Simulation summary

We ran rVV10 on AuF (I4/mmm) and found that its cell volume per atom is 16 Å3/atom.
When LaNi₄Sn (Cmmm) is calculated with PBEsol, the theoretical density is 8.787 g/cm^3, the mean nearest-neighbor separation is 2.539 Å, the unit cell dimension a is 5.144 Å, the b is 8.829 Å, the cell parameter along the c axis is 4.097 Å and the La-site bond length averaged over the 18 nearest neighbours is 3.172 Å.
When Ir₂CrGaO₈ (Immm) is calculated with PBEsol+SOC (remark: doubtful: it includes the strain energy of another functional's geometry), the ΔH_mix relative to IrGaO₄ (Cmmm) and IrCrO₄ (Cmmm) is 43.65 meV atom⁻¹.
When BaRh₂GeAs (I4mm) is calculated with r²SCAN, the minimum optical phonon frequency ω_min at the Γ point (imaginary modes negative) is 79.03 1/cm.
When Al4TiGeO10 (Amm2) (on the lattice of Al4HfTiO10) is calculated with MACE-MPA-0 (machine-learned potential) (remark: without LO-TO splitting), the highest-frequency Γ mode without LO–TO splitting is 818 1/cm.
We ran PBEsol on ordered InP₀.₇₅Sb₀.₂₅ (Pmm2) (constrained to the In₄As₃Sb lattice) and found that its minimum optical phonon frequency ω_min at the Γ point (imaginary modes negative) is 48.08 1/cm.
We ran HSE06 on BaPt3Ag2 (P6/mmm) and found that its cell volume per atom is 20 Å3/atom.
When TiTaNbRh (F-43m) is calculated with PBEsol, the orientationally averaged unscreened plasma frequency is 4.556 eV, the orientation-averaged ρλ product is 10.88 10⁻¹⁶ Ω m², the Hill-averaged Poisson ratio is 0.327, the longitudinal sound velocity vl (polycrystalline) is 5.280 km s⁻¹, the transverse acoustic velocity vT in polycrystalline form is 2.679 km s⁻¹ and the Debye temperature (elastic) is 356.4 K.
We ran r²SCAN on VNi₃ (Fmmm) and found that its unit cell dimension a is 4.935 Å, its b is 4.936 Å, its cell parameter along the c axis is 7.129 Å, its theoretical density is 8.682 g/cm^3, its mean nearest-neighbor separation is 2.467 Å and its average distance from V to its 12 nearest neighbors is 2.486 Å.
When magnesium boronitride (P4/mmm) is calculated with HSE06 (remark: without LO-TO splitting), the highest-frequency Γ mode without LO–TO splitting is 1795 1/cm.
We ran PBEsol on Pb₃Zn₂SeTe₄ (R3m) and found that its minimum optical phonon frequency ω_min at the Γ point (imaginary modes negative) is -39.87 1/cm.
When Ba₂VO₄ (I4/mmm) (biaxial ε∥ = +2%, (100) plane) is calculated with HSE06, the cell volume per atom is 15 Å3/atom.